LAK on r²SCAN geometries predicts that a Ga atom (bonded to 4 O; 3.68 Å from the defect) at interstitial H (charge -1; as H on metal; nearest metals Ga at 1.6 Å, Ga at 2.4 Å, Zn at 2.4 Å, Ga at 2.8 Å and Zn at 2.9 Å) in non-crystalline In–Ga–Zn oxide with [In]:[Ga]:[Zn] = 1:3:2 (remark: such values missed their lab check; a learned potential made the glass; usually not the lowest form at this charge; includes a lasting rearrangement of the glass) has a quadrupole interaction constant C_Q of the ⁷¹Ga nucleus of -16.7 MHz.
r2SCAN meta-GGA gives an O atom (bonded to 3 In; 3.80 Å from the defect) at an O vacancy (charge +2; the missing O was bonded to 3 In; nearest metals In at 2.1 Å, In at 2.2 Å, In at 2.3 Å, In at 3.2 Å and In at 3.3 Å) in amorphous In-Ga-Zn oxide (In:Ga:Zn = 3:1:1) (remark: not checked against measurements; a learned potential made the glass; without the cell's charged background, about 0.2 eV higher per unit of positive charge; with the core hole its sign may differ) an O 1s binding energy shift without final-state effects, relative to the O average in the defect-free film of -0.05 eV and an O 1s binding energy shift in the initial-state approximation, relative to the same atom without the defect of -0.01 eV.
scalar-relativistic r²SCAN predicts that the isolated neutral Sc–Ba diatomic system (lowest electronic state found) has a highest occupied one-electron energy level at an internuclear separation of 1.2 Å of -3.23 eV, a highest occupied one-electron energy level at an internuclear separation of 1.3 Å of -3.65 eV, a highest occupied one-electron energy level at an internuclear separation of 1.4 Å of -3.08 eV, a highest occupied one-electron energy level at an internuclear separation of 1.5 Å of -3.14 eV, a highest occupied one-electron energy level at an internuclear separation of 1.6 Å of -2.77 eV and a highest occupied one-electron energy level at an internuclear separation of 1.8 Å of -2.38 eV.
PBEsol ΔSCF on r²SCAN+rVV10 geometries gives a surface F atom (bonded to 3 Al; 1.5 Å below the surface's top heavy atom; one of 10 alike) of fluorinated α-Al2O3(1-102), with 8.2 terminal F and 8.2 bridging F per nm² (remark: its lab check passed, but had no case like this; the surface is metastable, as it has a lower form) a F 1s BE (vs. E_vac, one-point calibration to experiment) of 696.16 eV.
r²SCAN+rVV10//rev-vdW-DF2 predicts that the (021) surface of ScSi in Cmcm (outer planes as cut: Si/Si/Sc/Sc at depths of 0.0/0.5/1.6/1.8 Å, axes: 4.0 × 9.9 × 3.7 Å) (remark: not checked against measurements) has a work function Φ of 5.04 eV.
r2SCAN meta-GGA gives an O atom (bonded to 1 In and 3 Zn; 2.57 Å from the defect) at interstitial H (charge -1; as H on metal; nearest metals In at 1.9 Å, In at 1.9 Å, In at 2.8 Å, Zn at 3.0 Å and Zn at 3.2 Å) in non-crystalline In–Ga–Zn oxide with [In]:[Ga]:[Zn] = 5:1:6 (remark: such values missed their lab check; a learned potential made the glass; usually not the lowest form at this charge) a ¹⁷O quadrupolar coupling constant C_Q of 2.00 MHz and a quadrupolar asymmetry parameter η_Q of 0.80.
DFT (PBEsol) predicts that BaCdGe in P63/mmc (r2SCAN structure) has a ⟨v_F⟩ of 4.10 ×10⁵ m/s.
transition-state theory on HSE06-D3(BJ)//r²SCAN+rVV10 gives the reaction Ru(chd)(CO)2* + H2 → Ru(chd)(CO)2(H2) (which leaves the surface) on amorphous SiO2 with 4.1 OH per nm², carrying the product of Ru(chd)(CO)3 → Ru(chd)(CO)2* + CO (1.45 nm² cell, gas at 10 Pa) (remark: not checked against measurements; one patch of a glass that a learned potential made; the precursor's own reaction is doubtful; the slab has a lower form) an Arrhenius-form activation energy for release of the gaseous product from the surface at 250 °C of 0.68 eV and a lg(k_des/s⁻¹) for gaseous product desorption, T = 250 °C of 11.3.